DFT results

formula & space group & method & crystal density [g/cc] & nearest-neighbor distance averaged over all atoms [angstrom] & unit-cell edge length a [angstrom] & b [angstrom] & c [angstrom] & mean distance between the calcium site and the 5 closest atoms [angstrom] \\
\hline
BaCa2O3 & Immm & HSE06 & 4.341 & 2.384 & 3.645 & 4.660 & 11.96 & 2.309 \\